We ran r2SCAN + T-matrix and Boltzmann transport on Si at the Ga position (SiGa) in gallium antimonide (GaSb) (1×10²⁰ cm⁻³ of defects in the +1 charge state, neglecting phonon-carrier scattering) (remark: this method missed its lab check on dopants that give free carriers; the defect's scattering is probably a little low) and found that its κ_lat(200 K) is 47.0 W m-1 K-1, its κ_lat(400 K) is 22.7 W m-1 K-1 and its κ_lat(600 K) is 14.2 W m-1 K-1.

When N at the O position (NO) in indium gallium zinc oxide (ZnInGaO4) in R3m (orientationally averaged, ordered configuration, Ga3Zn1-coordinated O site, defect charge -1, 1×10²⁰ defects per cm³, scattering by free carriers not included) is calculated with r2SCAN + T-matrix and Boltzmann transport (remark: this method missed its lab check on dopants that give free carriers; the defect's scattering is probably a little low; the real, disordered material conducts heat much less well), the κ_lat(200 K) is 41.1 W m-1 K-1, the κ_lat(400 K) is 16.8 W m-1 K-1 and the κ_lat(600 K) is 10.6 W m-1 K-1.